ordered GeSe0.5S0.5, two-dimensional structure
functional: GGA-PBE
formation energy: -0.2 eV/atom

monoclinic ordered Cd0.6Hg0.2Mg0.2Se (Cm)
functional: r2SCAN meta-GGA
formation energy: -0.8 eV/atom

monoclinic ordered MoS1.5Se0.5 (P21/m)
functional: DFT-LDA
remark: doubtful: it includes the strain energy of another functional's geometry
formation energy: -1.0 eV/atom

monoclinic ordered PtS0.4Se1.6 (C2/m)
functional: PBE+D3(BJ)
formation energy: -0.4 eV/atom